Simulation summary

According to HSE06-D3(BJ)//r²SCAN+rVV10, the reaction C2H2(g) → C2H2* (addition to dangling bonds; one C atom bonds to each site) at the two atoms of one dimer (bare Si and bare Si) on clean Si(001)-2×1 (2.36 nm² cell) (remark: r2SCAN+rVV10 missed its lab check on barriers; a barrierless path may exist) has an energy barrier measured from the adsorbed state of 0.08 eV, a transition state energy with respect to the isolated reactants of -0.66 eV and a reverse reaction barrier of 2.40 eV.
According to HSE06-D3(BJ)//r²SCAN+rVV10, the reaction BuSH → SBu* + H* (by S-H scission, opening one of the surface's Si-O bonds; BuSH = butanethiol) on OCH3-terminated α-cristobalite SiO2(101) (4.9 OCH3/nm²) (lateral cell area: 1.63 nm²) (remark: r2SCAN+rVV10 missed its lab check on barriers) has a reaction barrier from the adsorbed state of 1.95 eV and a TS energy relative to separated reactants of 1.44 eV.
At the HSE06-D3(BJ)//r²SCAN+rVV10 level, the reaction H* + H* → H2(g) (recombinative desorption) at the two atoms of the upper terrace's last dimer (Si-H and Ge-H) on stepped Si(001)-(2×1) (rebonded SB steps, otherwise clean) (4.73 nm² slab cell) (remark: r2SCAN+rVV10 missed its lab check on barriers; its electronic state is in doubt; the steps were kept buckled, though a level form with spins is lower in some methods) shows a forward activation energy of 2.20 eV.
At the rev-vdW-DF2//r²SCAN+rVV10 level, the reaction O-H* + SiH2Cl2 → O-SiH2Cl* + HCl on amorphous Al2O3 with 7.2 OH/nm² (lateral cell area: 1.11 nm²) (remark: r2SCAN+rVV10 missed its lab check on barriers; includes a surface proton's move; one patch of a glass that a learned potential made; other bonds change too; the saddle covers only part of the step; the slab has a lower form) shows a reaction barrier from the adsorbed state of 0.21 eV.